HSE06 ΔSCF on r2SCAN geometries gives Si on B's site in h-BN (P63/mmc) (at the measured lattice, charge +1, atom: N with 2 B at 1.44 Å and 1 Si at 1.66 Å, 1.7 Å from the defect) (remark: such values missed their lab check) a N 1s core-electron binding energy shift (ΔCEBE) relative to the pristine lattice of 0.86 eV.
HSE06 on r2SCAN+rVV10 geometries predicts that a slab model of the monoclinic Hf0.5Zr0.5O2 (001) surface (P21/c, free-standing, 6 cation layers) (interleaved Hf and Zr planes, top and bottom surfaces each with 1 H2O adsorbed per 27 Å² cell) (remark: not checked against measurements; sensitive to the arrangement of H; the k-mesh can miss a band edge) has an electron affinity E_ea of the termination with the higher vacuum energy, using the bulk conduction band edge of 2.44 eV and an E_vac − E_CBM(bulk) at the face with the lower vacuum level of 2.35 eV.